| compound | symmetry | system | functional | calculated electronic band gap [eV] | expt. |
|---|---|---|---|---|---|
| CuAgZnGeS$_{4}$ | #82 | in the CuAgZnSnS$_{4}$ lattice | rSCAN | 0.47 | - |
| HgZn$_{3}$O$_{4}$ | #115 | - | r2SCAN0 | 1.93 | - |
| Ca4BiTe2Br | I4/mmm | at 1 GPa | HSE06 hybrid DFT | 1.72 | - |
| Ga$_{3}$AlN$_{4}$ | #160 | - | HSE06 hybrid DFT | 3.45 | Al0.25Ga0.75N (alloy, amorphous): optical gap 4.1 eV (film, from transmission cutoff near 300 nm, UV-visible transmission) |
| NaHgSe | #12 | - | HSE06 hybrid DFT | 2.12 | - |
| Hf$_{2}$Pt$_{2}$ZnHg | #12 | +1.6% (001) biaxial strain, out-of-plane dimension fixed | DFT (PBEsol) | 0.00 | - |
| MgC$_{2}$ | #136 | - | GW (G0W0@PBE) | 4.29 | - |
| Sc$_{5}$Al$_{3}$N$_{8}$ | #47 | - | HSE06 hybrid DFT | 1.51 | - |
| CsRbLi$_{4}$As$_{2}$ | #25 | - | DD-r2SCANH | 1.82 | - |
| Y$_{2}$In$_{3}$Ga$_{3}$N$_{8}$ | #156 | - | DFT (PBEsol) | 0.58 | - |
| Cu$_{2}$InBSe$_{4}$ | #82 | - | DFT-LDA | 0.61 | - |
| Ca$_{2}$MgO$_{3}$ | #164 | - | HSE06 hybrid DFT | 5.74 | - |
| Sn$_{5}$GeS$_{2}$Se$_{2}$Te$_{2}$ | #8 | - | HSE06 hybrid DFT | 0.37 | - |
| Sc$_{2}$SbTe | #166 | in the Sc$_{2}$SbSe lattice | HSE06 hybrid DFT | 0.00 | - |
| CaHOBr | #186 | - | HSEsol+SOC | 5.53 | - |
| Al$_{3}$B$_{2}$As$_{5}$ | #119 | - | DFT (PBEsol) | 0.42 | - |
| Cu$_{2}$HfP$_{2}$ | #164 | under 4 GPa pressure | HSE06 hybrid DFT | 0.00 | - |
| MnNi$_{3}$Ga$_{2}$ | #164 | (0001)-plane biaxial strain: -1.5% | PBEsol+SOC | 0.00 | - |
| CaMg2Ag2 | I4/mmm | +2% biaxial strain in the (100) plane, other dimensions held | HSE06 hybrid DFT | 0.00 | - |
| Mg2Co3In | Cmmm | - | HSE06 hybrid DFT | 0.00 | - |
| MoAs$_{2}$ | #12 | (001)-plane biaxial strain: +1.6% | HSE06 hybrid DFT | 0.00 | unstrained MoAs2 (C2/m): band gap 0 eV (a metal, no gap) |
| Sc$_{2}$GaAlN$_{4}$ | #12 | under 4 GPa pressure | AM05 | 0.97 | - |
| TiMo$_{2}$Se$_{6}$ | #156 | -1.5% (0001) biaxial strain, out-of-plane dimension fixed | HSE06+D3(BJ) | 0.00 | - |
| InBNP | #160 | under 15 GPa pressure | DFT (PBEsol) | 0.16 | - |